First-principles data

transition-state theory on HSE06-D3(BJ)//r²SCAN+rVV10 gives the reaction O-SiCl3* + N2H4 → O-SiCl2(NHNH2)* + HCl (co-reactant's ligand exchange; following O-H* + SiCl4 → O-SiCl3* + HCl; the grafted Si is bonded to one O of the surface) on (101)-oriented alpha-cristobalite SiO$_{2}$ with a silanol number of 4.9 OH/nm2 (all single silanols) (1.63 nm² cell) (remark: r2SCAN+rVV10 missed its lab check on barriers; a lower path may exist; the products lie above the transition state) a log10 of the reaction rate per free site (s⁻¹) from the gas phase at 1 Torr and 200 °C of 4.4, a log10 of the reaction rate per free site (s⁻¹) from the gas phase at 1 Torr and 300 °C of 3.7, a log10 of the reaction rate per free site (s⁻¹) from the gas phase at 1 Torr and 400 °C of 3.3, a log10 of the rate constant (s⁻¹) for reaction from the adsorbed state at 100 °C of 4.7, a log10 of the rate constant (s⁻¹) for reaction from the adsorbed state at 200 °C of 6.2 and a log10 of the rate constant (s⁻¹) for reaction from the adsorbed state at 300 °C of 7.2.